Calculated properties

* clean Si(100)-p(2×2) with buckled dimers, band of the antisymmetric C-H stretch of CH3 bonded to C (mixed with the antisymmetric C-H stretch of CH3 bonded to N; 8 modes per cell) at the reacting site after the step Hf(NEtMe)4 → Hf(NEtMe)3* + NEtMe*, computational cell 1.2 nm² in area: GGA-PBEsol (remark: the product may have lower forms) mean internuclear distance r of the bonds taking part in the stretch 1.104 Å
* α-cristobalite SiO$_2$(101) surface with 4.9 single silanol groups per nm², band of the Si-O stretch of OH bonded to Si (the lower in wavenumber of 2 such; one mode per cell) at the reacting site after the step O-SiH3* + H2O → O-SiH2(OH)* + H2 (earlier: SiH3(NiPr2) binds at O-H and loses NiPr2 as HNiPr2), computational cell 1.6 nm² in area: r2SCAN+rVV10 (remark: the product may have lower forms) mean internuclear distance r of the bonds taking part in the stretch 1.645 Å, Cartesian interatomic force constant along the bond 25.2 eV/Å², proportion of the band due to the named motion 76 %
* β-phase Si$_3$N$_4$ (0001) surface with areal densities of 6.0 NH$_2$/nm² and 6.0 NH/nm², band of the antisymmetric N-H stretch of weakly hydrogen-bonded NH2 bonded to Si (one mode per cell) at the reacting site after the step N-H* + SiMe3Cl → N-SiMe2Cl* + CH4, computational cell 1.5 nm² in area: HSE06-D3(BJ) (remark: the product may have lower forms) mean internuclear distance r of the bonds taking part in the stretch 1.010 Å
* hydroxylated α-Al2O3(0001), with 15.3 bridging OH per nm², band of the O-H stretch of hydrogen-bonded OH bonded to two Al (the higher in wavenumber of 2 such; one mode per cell) at the reacting site after the step O-H* + Hf(OMe)4 → O-Hf(OMe)3* + MeOH, 1.4 nm² cell: r2SCAN+rVV10 (remark: the product may have lower forms) mean internuclear distance r of the bonds taking part in the stretch 0.977 Å, Cartesian interatomic force constant along the bond 41.3 eV/Å², length of the H···O hydrogen bond 1.78 Å
* clean Ge(100)-p(2×2) with buckled dimers, band of the Hf-Cl stretch of Cl bonded to Hf (2 modes per cell) at the reacting site after the step HfCl4 → HfCl3* + Cl*, computational cell 1.3 nm² in area: rev-vdW-DF2 (remark: the product may have lower forms) mean internuclear distance r of the bonds taking part in the stretch 2.311 Å